Computed values

Calculations on AcAgMo2O8 (P-3m1) with r2SCAN yield an avg. Bader vol. (Ag) of 19.1 Å³, an avg. Bader vol. (Ac) of 23.7 Å³, an avg. Bader vol. (Mo) of 11.2 Å³ and an avg. Bader vol. (O) of 18.1 Å³.

Calculations on Li<sub>16</sub>Ta<sub>2</sub>ON<sub>8</sub> (R-3, rhombohedral) with r2SCAN yield a ΔE(VB1–VB2) of 0.00 eV.

Calculations on C<sub>8</sub>H<sub>14</sub>O<sub>12</sub>Sr<sub>2</sub> (P2<sub>1</sub>/c, monoclinic) with r²SCAN+rVV10 yield an EFG tensor eigenvalue V<sub>zz</sub> for Sr of -4.33 ×10²¹ V/m², a η<sub>Q</sub>(Sr) of 0.60, an unsigned quadrupole coupling constant (QCC) of Sr of 31.9 MHz and a frequency of the uppermost Sr NQR line of 5.17 MHz.

Calculations on Na<sub>2</sub>ErSbS<sub>4</sub> (P2/m, monoclinic) with HSE06 (remark: 4f levels left out) yield a theoretical smallest direct gap of 2.28 eV, a theoretical E<sub>g</sub> (with SOC) of 2.06 eV and a theoretical min. direct gap (incl. SOC) of 2.23 eV.

Calculations on SrAu11Ge (C2/m) with r2SCAN yield a CIELAB lightness L* of 83, an a* value of 1, a CIE b* of 11 and a CIELAB chroma C* of 11.

With r2SCAN, we obtain for Cu<sub>3</sub>AsS<sub>4</sub> (P-43m, cubic) an absorption cross section per particle volume (C<sub>abs</sub>/V) for a small sphere immersed in water, 400 to 700 nm of 11 μm²/μm³ and an absorption cross section per particle volume (C<sub>abs</sub>/V) for a small sphere immersed in water, 700 to 1350 nm of 7.9 μm²/μm³.

Calculations on RbHIF<sub>7</sub> (P-1, triclinic) with r2SCAN yield a modulus of rigidity of 7.7 GPa, a Young's modulus of 20.0 GPa, a lateral contraction ratio ν of 0.31, a ρ<sub>calc</sub> of 3.85 g/cm3, a bulk modulus −V(∂P/∂V) of 16.9 GPa and a universal anisotropy factor A<sub>U</sub> of 0.47.

With r²SCAN+rVV10 shifted to the HSE06 gap, we obtain for Ge<sub>2</sub>SeI<sub>2</sub> (R-3m, rhombohedral) a long-wavelength limit of the optical refractive index n<sub>∞</sub> of 3.62, a high-frequency dielectric constant of 13.1, a refractive index n (λ = 589 nm) of 4.81, a birefringence in the long-wavelength limit of 0.317, a Δn(589 nm) of 0.834 and a direct-transition absorption onset at α = 1 × 10⁴ cm⁻¹ of 1.75 eV.